Computed values

Within r²SCAN, Ni segregated at the Σ5 (210)[001] symmetric tilt grain boundary in fcc Cu (most open Cu substitutional site, solute coverage 1/0.86 nm⁻²) (remark: this method missed its lab check) is found to have a segregation energy relative to a substitutional site in bulk Cu (negative = favorable segregation) of 0.19 eV.